HfTiGaC (No. 164), point defect B_{C} (next to 6 Ti), 1 in 8 by r²SCAN → DOS within ~0.4 eV of E_F 0.358 states/eV per atom
Au3In4Sb2 (P3m1), Ni substituting for Au (next to 7 In and 1 Sb), 1 in 12 by r2SCAN+rVV10 → DOS within ~0.4 eV of E_F 0.331 states/eV per atom